DFT results

## elementary step Al(CH3)3Br* + * → Al(CH3)2Br* + CH3* on Al-terminated Al3Ta(110)
harmonic transition-state theory on rev-vdW-DF2 results
remark: this method missed its lab check on barriers
log10 of the forward rate constant in s⁻¹ (200 °C): 8.5
log10 of the forward rate constant in s⁻¹ (300 °C): 9.3
log10 of the forward rate constant in s⁻¹ (400 °C): 9.8
log10 of the backward rate constant in s⁻¹ (300 °C, per site at unit coverages): 4.2

## free-standing (01-11) film of 8 cation layers cut from hexagonal (P-3m1) La2O3, indexed on a 3.9 × 3.9 × 6.1 Å cell, bare
r2SCAN+rVV10 results
remark: not checked against measurements
spacing between cation layers 1 and 2 (counted from the surface, mean of both faces): 2.922 Å
spacing between cation layers 2 and 3 (counted from the surface, mean of both faces): 2.992 Å
spacing between cation layers 3 and 4 (counted from the surface, mean of both faces): 2.962 Å
spacing between cation layers 4 and 5 (counted from the surface, mean of both faces): 2.972 Å

## bare MgO(100), etch step NF3(g) → F (on 1 Mg) + NF2 (on 3 Mg and 1 O) (NF3 breaking its N-F bond), 1.41 nm² cell
RPBE//r2SCAN+rVV10 results
remark: not checked against measurements
activation barrier (from the adsorbed state): 1.07 eV
transition-state energy (relative to the separated reactants): 1.22 eV
reverse barrier: 1.37 eV
overall barrier (largest rise from any state to a later one): 1.22 eV

## BCl3 on clean Rh(111), coverage 1.01 per nm², reacted: split into BCl2 (on Rh) and Cl (on Rh), 1 B-Cl bond opened
r2SCAN+rVV10 results
remark: this method missed its lab check; other products may be lower
reactive adsorption energy from the gas (negative if exothermic): -2.60 eV

## TiN(111) with a complete O monolayer at the would-be N positions and 1/3 ML of H bound to O, surface Ti atom (bonded to 3 O, and to O of the adsorbate; 0.7 Å above the adsorbate-free surface's top heavy atom) beside reacted N2O (split into N2 (with no bond to the surface) and O (on Ti)), coverage 1.08 per nm²
RPBE ΔSCF on r2SCAN+rVV10 geometries results
remark: its lab check passed, but had no case like this; an idealized termination; other products may be lower
core-level Ti 2p3/2 binding-energy shift (relative to the substrate's own line): 0.68 eV

## methylated amorphous SiO2 (a model of SiOCH), with 2.8 Si-CH3 and 1.4 OH per nm², reaction O-H* + Ru(EtCp)2 → O-Ru(EtCp)* + EtCpH (Ru(EtCp)2 = bis(ethylcyclopentadienyl)ruthenium) at a full inhibitor layer of 1,3-diisopropylimidazol-2-ylidene (bound by IiPr + H* → C9H17N2*; 0.7 per nm²), 1.45 nm² cell, gas at 10 Pa
transition-state theory on ωB97M-V//r2SCAN+rVV10 results
remark: not checked against measurements; one patch of a glass that a learned potential made; the slab may have a lower form; with estimated vibrations
Arrhenius activation energy of the reaction from the adsorbed state (250 °C): 3.09 eV
log10 of the rate constant of the reaction from the adsorbed state in s⁻¹ (250 °C): -16.6
log10 of the reverse rate constant in s⁻¹ (250 °C): 7.5
Arrhenius activation energy of desorption of the gaseous product (250 °C): 1.12 eV
log10 of the rate constant of desorption of the gaseous product in s⁻¹ (250 °C): 8.4
log10 of the reaction probability per collision (250 °C): -26.8

## the second transition state in the aqueous cleavage of the Nb-O bond of NbO(OH)2-ONbO(OH)2 (a cluster model of Nb2O5) by F⁻, 3 further explicit waters, etchant at 1 mol/L, a path on which the metal first binds the new group; at this point: Nb-O breaks
ωB97M-V/SMD//B3LYP-D4 results
Nb-O Wiberg bond order (bond to the leaving group): 0.04
intrinsic atomic orbital charge on the central Nb: 1.86 e
intrinsic atomic orbital charge on the leaving O: -0.84 e

## one Au atom on unsupported monolayer h-BN with one missing N atom, at the transition state for passing through
r2SCAN+rVV10 results
height above the sheet's mid-plane: -1.07 Å
Bader charge of Au: -0.45 e
Hirshfeld moment of Au: 0.00 μB
net spin moment: 0 μB
shortest Au-B distance: 2.01 Å
shortest Au-N distance: 2.21 Å

## C (Fd-3m), Na interstitial at the (111) coherent twin boundary, charge +1
r2SCAN results
remark: not checked against measurements
segregation energy (on the lowest site in the fault, negative if bound): -3.078 eV

## H interstitial in an amorphous Ga-Zn mixed oxide (Ga:Zn = 1:1 by moles of metal), mean over sites
HSE06 + transition-state theory with r2SCAN prefactors results
remark: a learned potential made the glass; not checked against measurements
log10 of the lowest-barrier hop's rate per second (charge +1, the proton moves to another O, at 100 °C): 3.9
log10 of the lowest-barrier hop's rate per second (charge +1, the proton moves to another O, at 250 °C): 6.4
log10 of the lowest-barrier hop's rate per second (charge +1, the proton moves to another O, at 400 °C): 7.9

## the reaction Al(N(CH3)2)2* + RhCl3* → Al(N(CH3)2)2Cl* + RhCl2* on Al/Rh-terminated RhAl(110)
harmonic transition-state theory on rev-vdW-DF2 results
remark: this method missed its lab check on barriers; the path may rise further; only an estimate, as no saddle converged
log10 of the forward rate constant in s⁻¹ (200 °C, per site at unit coverages): 10.5
log10 of the forward rate constant in s⁻¹ (300 °C, per site at unit coverages): 11.0
log10 of the forward rate constant in s⁻¹ (400 °C, per site at unit coverages): 11.3
log10 of the backward rate constant in s⁻¹ (300 °C, per site at unit coverages): 2.3

## amorphous In-Ga-Zn-O (In:Ga:Zn = 4:2:3), O atom (bonded to 2 In and 1 Ga; 3.74 Å from the defect) at an O vacancy holding one H (charge +1; as H on metal; the missing O was bonded to 3 In and 1 Zn; nearest metals In at 2.1 Å, In at 2.3 Å, Zn at 2.4 Å, In at 2.7 Å and Zn at 3.1 Å)
LAK on r2SCAN geometries results
remark: such values missed their lab check; a learned potential made the glass
quadrupole coupling C_Q of ¹⁷O: 4.74 MHz

## bare ruthenium(0001), reaction HfCl4 → HfCl3* + Cl* at a full inhibitor layer of benzotriazole (bound by benzotriazole → C6H5N3*; 1.9 per nm²), less one molecule per cell,, 1.57 nm² cell, gas at 10 Pa
transition-state theory on r2SCAN+rVV10 results
remark: not checked against measurements; the product can fall back, so it assumes a further step that takes 1 s; with estimated vibrations
log10 of the net rate per site in s⁻¹, ignoring competing reactions (150 °C): -0.4
log10 of the net rate per site in s⁻¹, ignoring competing reactions (250 °C): -0.2
log10 of the net rate per site in s⁻¹, ignoring competing reactions (350 °C): 0.0

## the reaction Ti(N(CH3)2)2(Cp)* → Ti(N(CH3)2)(Cp)* + N(CH3)2* on Al-terminated Al3Ti(110)
harmonic transition-state theory on r2SCAN+rVV10//rev-vdW-DF2 results
remark: the same calculation in rev-vdW-DF2 missed its lab check on barriers
log10 of the backward rate constant in s⁻¹ (300 °C, per site at unit coverages): 4.2

## wurtzite InN (P63mc), interstitial Fe
r2SCAN with HSE06 band edges results
remark: a lower state may be missing; a further charge may be stable; this method missed its lab check
lowest stable charge: 1 e

## H2S on 1 ML H-capped Si(111) (one H atop each top Si), coverage 0.87 per nm², intact
RPA@PBEsol//r2SCAN+rVV10 results
remark: not checked against measurements
adsorption energy (negative if bound): -0.09 eV

## hydroxylated α-Al2O3(0001) surface with 15.3 bridging OH groups per nm², N atom (in C6H16HfN2; bonded to 2 C and Hf; accepting an H bond from O; one of 2 alike) of the adsorbed product of the step O-H* + O-Hf(NEtMe)3* → (O)2Hf(NEtMe)2* + HNEtMe (earlier: Hf(NEtMe)4 binds at O-H and loses NEtMe as HNEtMe), coverage 0.73 per nm²
r2SCAN+rVV10 results
remark: the product may have lower forms
bond length N-C: 1.45 Å
bond length N-Hf: 2.11 Å
hydrogen-bond length from H to its acceptor (accepted from O): 1.96 Å
height above the adsorbate-free surface's top heavy atom: 2.5 Å

## InF3(s) (R-3c), etch reaction InF3(s) + H(Me2amd)(g) → InF2(Me2amd)(g) + HF(g) (Me2amd = N,N'-dimethylacetamidinate)
r2SCAN+rVV10 results
overall reaction energy per atom removed: 2.90 eV

## isolated slab with 6 metal-atom layers built from bulk P42/nmc ZrO2 in the (001) orientation, indexed on a 3.6 × 3.6 × 5.2 Å cell, with 4 H2O taken up on each face per 26 Å² cell
PBEsol on r2SCAN+rVV10 geometries results
remark: the same calculation in r2SCAN+rVV10 missed its lab check; it may have no barrier to the lower form; only metastable
surface energy (mean of both faces, relative to the crystal and free H2O at 0 K): -1.00 J/m2
energy change from the bare film (per H2O taken up, negative if favorable): -0.948 eV

## amorphous In-Ga-Zn-O (In:Ga:Zn = 3:1:2), In atom (bonded to 5 O; 3.38 Å from the defect) at an O vacancy holding one H (charge +1; as H on metal; the missing O was bonded to 2 In, 1 Ga and 1 Zn; nearest metals Zn at 2.0 Å, In at 2.1 Å, Ga at 2.3 Å, In at 2.5 Å and Zn at 3.2 Å)
r2SCAN results
remark: not checked against measurements; a learned potential made the glass; without the cell's charged background, about 0.2 eV higher per unit of positive charge; with the core hole its sign may differ
initial-state In 1s binding-energy shift (relative to its element's mean in the defect-free film): 0.05 eV
initial-state In 1s binding-energy shift (relative to the same atom without the defect): 0.07 eV

## clean (111) surface of copper, surface Cu atom (bonded to 9 Cu, and to P of the adsorbate; 0.1 Å above the adsorbate-free surface's top heavy atom) beside intact adsorbed PH3, coverage 1.14 per nm²
r2SCAN ΔSCF on r2SCAN+rVV10 geometries results
remark: its lab check passed, but had no case like this
core-level Cu 2p3/2 binding energy (from the Fermi level, calibrated to one measured line): 933.18 eV
core-level Cu 2p3/2 binding-energy shift (relative to the substrate's own line): 0.37 eV
initial-state part of the Cu 2p3/2 shift (relative to the substrate's own line): 0.53 eV
final-state (screening) part of the Cu 2p3/2 shift (relative to the substrate's own line): -0.16 eV

## gas-phase proton-transfer reaction MoO2Br2 + N2H4 → MoO2(NH2NH)Br + HBr
r2SCAN-D4//ωB97X-D3(BJ) results
remark: the same calculation in ωB97M-V missed its lab check on transition metals' reaction enthalpies
reaction enthalpy at 298 K: 17.4 kJ/mol

## amorphous Zn2SiO4, reaction Si-O + HF → Si-F + H-O of one molecule with one Si-O bond, mean over 3 typical bonds
r2SCAN+rVV10 results
remark: this method missed its lab check on reaction energies; a learned potential made the glass; the search is unsure in glasses with a metal; many such bonds gave no path; at some sites the attacked bond doesn't fully break
reaction energy (from the free gas and the empty glass, negative if favourable): -0.32 eV

## Al2O3/GaN(0001) interface with a nearby nitrogen vacancy, 1.5 Å into the GaN from interface 1, the Ga face, (0001), of GaN against Al2O3, at a site bonded to 4 Ga
TASK results
remark: one site in one model; one charge is only metastable; the defect moves or rebonds away from this site; includes a wider rearrangement of the stack; the same calculation in HSE06 missed its lab check
transition level above valence band of GaN (+1/0): 3.39 eV